First-principles data

We ran PET-OMat-S (machine-learned potential) on CaFeAuSi$_2$ (I-4m2) (remark: not the ground state) and found that its V/N is 17.4 Å³ per atom. When NbPd (P2/m) is calculated with r2SCAN meta-GGA, the V/N is 16.1 Å³ per atom. We ran HSE06 hybrid DFT on Cd$_5$HgS$_3$TeSe$_2$ (Cm) (-2.4% (001) biaxial strain) and found that its V/N is 27.7 Å³ per atom. When Cd$_3$W$_2$N$_6$ (I4/mmm) is calculated with PET-MAD-S 1.6 (machine-learned potential), the V/N is 13.1 Å³ per atom. When SnH$_3$Cl (Cmc2$_1$) is calculated with PET-OMat-S+D3(BJ) (machine-learned potential), the V/N is 17.6 Å³ per atom. We ran DFT-LDA on WNi3 (P63/mmc) and found that its V/N is 11.2 Å³ per atom. When Sc$_2$TiCu (P4/mmm) is calculated with PET-MAD-S 1.6 (machine-learned potential), the V/N is 18.9 Å³ per atom. We ran HSE06+D3 on face-centered cubic argon (remark: doubtful: two programs disagree under rVV10) and found that its V/N is 42.6 Å³ per atom.